r2SCAN predicts that CaPt3Si (space group I4mm, tetragonal) has an imaginary part of the interband dielectric function at 0.5 eV of 27, an imaginary part of the interband dielectric function at 0.75 eV of 30, an imaginary part of the interband dielectric function at 1 eV of 36, an imaginary part of the interband dielectric function at 1.25 eV of 39, an imaginary part of the interband dielectric function at 1.5 eV of 42 and an imaginary part of the interband dielectric function at 2 eV of 23. r2SCAN predicts that Zr8Cu3Zn (space group P4/mmm) has an imaginary part of the interband dielectric function at 0.5 eV of 58, an imaginary part of the interband dielectric function at 0.75 eV of 48, an imaginary part of the interband dielectric function at 1 eV of 40, an imaginary part of the interband dielectric function at 1.25 eV of 35, an imaginary part of the interband dielectric function at 1.5 eV of 30 and an imaginary part of the interband dielectric function at 2 eV of 21. r2SCAN predicts that Zr2Pd4Al3 (space group C2/m, monoclinic) has an imaginary part of the interband dielectric function at 3 eV of 13 and an imaginary part of the interband dielectric function at 5 eV of 11. r2SCAN predicts that SmCuPb (space group P63/mmc, hexagonal) has an imaginary part of the interband dielectric function at 3 eV of 13 and an imaginary part of the interband dielectric function at 5 eV of 10. r2SCAN gives Y2Co2AlSn3 (space group Cm, monoclinic) an imaginary part of the interband dielectric function at 0.5 eV of 20, an imaginary part of the interband dielectric function at 0.75 eV of 18, an imaginary part of the interband dielectric function at 1 eV of 22, an imaginary part of the interband dielectric function at 1.25 eV of 29, an imaginary part of the interband dielectric function at 1.5 eV of 29 and an imaginary part of the interband dielectric function at 2 eV of 21. r2SCAN gives Sr2Pt3AuGa4 (space group P-4m2, tetragonal) an imaginary part of the interband dielectric function at 3 eV of 5.8 and an imaginary part of the interband dielectric function at 5 eV of 4.7. r2SCAN gives Ag5Te4 (space group I4/m) an imaginary part of the interband dielectric function at 0.5 eV of 64, an imaginary part of the interband dielectric function at 0.75 eV of 38, an imaginary part of the interband dielectric function at 1 eV of 20, an imaginary part of the interband dielectric function at 1.25 eV of 9.1, an imaginary part of the interband dielectric function at 1.5 eV of 6.1 and an imaginary part of the interband dielectric function at 2 eV of 8.5. r2SCAN gives Ba2PtZn (space group Amm2, orthorhombic) an imaginary part of the interband dielectric function at 3 eV of 6.3 and an imaginary part of the interband dielectric function at 5 eV of 3.4. r2SCAN predicts that ScFePd6 (space group Fm-3m, cubic) has an imaginary part of the interband dielectric function at 3 eV of 17 and an imaginary part of the interband dielectric function at 5 eV of 5.9. r2SCAN gives Ca5Ge4 (space group C2/m, monoclinic) an imaginary part of the interband dielectric function at 0.5 eV of 8.7, an imaginary part of the interband dielectric function at 0.75 eV of 8.3, an imaginary part of the interband dielectric function at 1 eV of 8.2, an imaginary part of the interband dielectric function at 1.25 eV of 7.4, an imaginary part of the interband dielectric function at 1.5 eV of 11 and an imaginary part of the interband dielectric function at 2 eV of 14. r²SCAN+rVV10 predicts that Hg2UF6 (space group P-31m, trigonal) has an imaginary part of the interband dielectric function at 3 eV of 3.8 and an imaginary part of the interband dielectric function at 5 eV of 0.99. r²SCAN+rVV10 gives Sr3Pd2Sb4 (space group C2/m, monoclinic) an imaginary part of the interband dielectric function at 0.5 eV of 8.6, an imaginary part of the interband dielectric function at 0.75 eV of 6.7, an imaginary part of the interband dielectric function at 1 eV of 6.4, an imaginary part of the interband dielectric function at 1.25 eV of 6.9, an imaginary part of the interband dielectric function at 1.5 eV of 11 and an imaginary part of the interband dielectric function at 2 eV of 17.